Computed values

| Compound | Case | Theory | Isotropic component of the boron-11 hyperfine interaction [MHz] | Axial part b of the boron-11 hyperfine tensor (where A∥ = a + 2b) [MHz] | ¹¹B nuclear quadrupole coupling eQV_zz/h [MHz] | Local spin population from Voronoi analysis [electrons] |
|---|---|---|---|---|---|---|
| h-boron nitride | magnesium incorporated on the boron sublattice next to an interstitial hydrogen atom, at the measured lattice, charge +1, spin 1/2, about C1 symmetry, nucleus: B with 3 N at 1.44 Å, 1.44 Å from the atom with the most spin | DD-PBE0 on HSE06 geometries | -18.4 | 3.39 | 3.76 | -0.002 |